| Compound | System | Functional | Remark | ΔE_rxn (separated reactants → adsorbed products) [eV] | Reaction energy to the fully separated products, referenced to the separated reactants [eV] | Reaction energy including product desorption, relative to the separated reactants, with the surface annealed [eV] | Product desorption energy [eV] |
|---|---|---|---|---|---|---|---|
| amorphous HfO2 with 6.7 OH per nm² | reaction O-H* + ZnEt2 → O-ZnEt* + C2H6 (ZnEt2 = diethylzinc), 1.19 nm² cell | r²SCAN+rVV10 | not checked against measurements; one patch of a glass that a learned potential made | -2.24 | -1.92 | -2.03 | 0.31 |